Computed values

ZrTiRu (space group I4mm) | PBEsol | bulk modulus B: 162 GPa
orthorhombic Pt₂CuIn (space group Pmmm) | PBEsol | electrical resistivity at 300 K: 4.1 micro-ohm cm
tetragonal MoRuHg (space group I4mm) | HSE06 (remark: without LO-TO splitting) | highest optical phonon frequency at Γ: 250 cm^-1
NiGaAs (space group F-43m) | r2SCAN | electrical resistivity at 300 K: 17.0 micro-ohm cm
cubic Ta₇Ir (space group Pm3̄) | PBEsol | lowest q = 0 optical phonon frequency ν_opt (minus sign if imaginary): 101.9 cm^-1 | electron-phonon coupling strength λ: 0.735 | conduction-electron mean free path at 300 K: 2.260 nm
orthorhombic ZnCd₂STe₂ (space group C222) | HSE06 | computed lowest direct band-gap energy E_dir: 1.131 eV
monoclinic Y₂Ag₂Se₃S (space group Cm) | MACE-MPA-0 (machine-learned potential) | V/N: 26.1 A^3/atom
orthorhombic Ba₂CdO₃ (space group Immm) | r2SCAN | m_h* (harmonic average over directions): 1.286 m₀
trigonal MgZn₅S₄Se₂ (space group P3m1), under biaxial strain of +1% in the (0001) plane | PBEsol | static relative permittivity: 9.2
Sc2AuIn (space group P4/mmm), at 0.5 GPa | LDA | V/N: 19.4 A^3/atom
Co2HfSi2 (space group I4/mmm), +1% biaxial strain in the (110) plane | PBEsol | electronic density of states near the Fermi level (within about 0.2 eV): 0.506 states/eV per atom | strain energy: 3.415 meV/atom | direction-averaged in-plane stress σ_ip (positive for tension): 4.215 GPa
monoclinic AlGaP₂O₈ (space group C2) | r2SCAN | ρ: 2.781 g/cm³ | ⟨d_NN⟩: 1.571 Å | lattice constant a: 7.046 Å | unit-cell edge length b: 7.028 Å | cell length c: 6.913 Å | interaxial angle β in the conventional cell: 90.53 degrees
orthorhombic Pt₄AgTiCu₄ (space group Pmmm), under biaxial strain of -3% in the (100) plane | PBEsol | lowest q = 0 optical phonon frequency ν_opt (minus sign if imaginary): 47.08 cm^-1
monoclinic Sc₃Tl₂InTe₆ (space group C2/m) | MS0 | computed energy band gap: 0.00 eV
cubic PtAg₃ (space group Pm3̄m), at a pressure of 8 GPa | vdW-DF2 (remark: without LO-TO splitting) | highest optical phonon frequency at Γ: 184 cm^-1
NiAs-type PtSn (space group P63/mmc), +1.5% biaxial strain in the (0001) plane, other dimensions held | HISS (remark: without LO-TO splitting) | highest optical phonon frequency at Γ: 195 cm^-1
Hf2TiSi6 (space group C222) | PBEsol | lowest q = 0 optical phonon frequency ν_opt (minus sign if imaginary): 107.3 cm^-1 | electron-phonon coupling strength λ: 0.379 | conduction-electron mean free path at 300 K: 8.453 nm
SnTl2Se2O8 (space group R-3m) | SevenNet-l3i5 (machine-learned potential) | arithmetic mean of the Voigt and Reuss shear moduli: 2.85 GPa | modulus of elasticity (Hill average): 8.11 GPa | stiffness matrix element C11: 36.22 GPa | stiffness matrix element C12: 31.99 GPa | stiffness matrix element C13: 8.21 GPa | stiffness matrix element C33: 16.59 GPa
Li2AgSbS4 (space group I-42m) | MACE-MPA-0 (machine-learned potential) | E_f: -0.62 eV atom⁻¹
Zn3S2Te (space group Imm2) | PET-OMAD-S (machine-learned potential) | E_f: -0.65 eV atom⁻¹
Cs2AuAs (space group Cmcm), at 4 GPa | HSE06 | computed energy band gap: 1.23 eV
As2OSeS (space group P1) | HSE06+D3(BJ) | lowest q = 0 optical phonon frequency ν_opt (minus sign if imaginary): 50.08 cm^-1
orthorhombic MoP₂ (space group Cmc2₁), under biaxial strain of +1% in the (100) plane | PET-MAD-S 1.6 (machine-learned potential) | V/N: 15.0 A^3/atom
Fe4SbAs (space group Imma) | PBEsol+DMFT | highest long-lived on-site d-electron moment in the paramagnetic (PM) phase: 2.472 μ_B | maximum short-time (τ = 0) d-shell moment: 2.702 μ_B
hexagonal SrPd₂Ga₃ (space group P6/mmm) | PET-OMat-S (machine-learned potential) | arithmetic mean of the Voigt and Reuss shear moduli: 37.53 GPa | modulus of elasticity (Hill average): 97.48 GPa | stiffness matrix element C11: 118.1 GPa | stiffness matrix element C12: 48.42 GPa | stiffness matrix element C13: 60.05 GPa | stiffness matrix element C33: 167.5 GPa
anatase TiO2 (space group I41/amd) | MS2 | computed energy band gap: 2.51 eV; vs expt.: band gap = 3.28 eV (anatase, commercial powder, 9 m2/g)
tetragonal LaPtPb₃ (space group I4mm) | PBEsol (remark: doubtful: the cell is unstable against strain in DFT) | stiffness matrix element C11: 76.98 GPa | stiffness matrix element C12: 63.02 GPa | stiffness matrix element C13: 53.68 GPa | stiffness matrix element C33: 81.19 GPa | stiffness matrix element C44: -45.40 GPa
NaCaAt3 (space group P63/mmc), at 3 GPa | PBEsol | lowest q = 0 optical phonon frequency ν_opt (minus sign if imaginary): -67.87 cm^-1 | direction-averaged optical dielectric constant: 4.987 | long-wavelength refractive index n_∞ averaged over polarisation directions: 2.233 | linear birefringence (e-ray index minus o-ray index): -0.098
trigonal MoZnInF₆ (space group P312) | PBEsol | E_f: -2.06 eV atom⁻¹
tetragonal Ir₃PtCu₄ (space group P4/mmm) | HSE06 (remark: doubtful: it includes the strain energy of another functional's geometry) | E_f: 0.25 eV atom⁻¹
SrMnIrAs2 (space group F222) | HSE06 (remark: doubtful: it relaxed to a cell whose proportions differ from the given one's by over 8%) | magnetic moment per atom: 0.00 μ_B/atom
tetragonal TiS₂ (space group P4₂/mnm) | PBEsol (remark: without LO-TO splitting) | highest optical phonon frequency at Γ: 402 cm^-1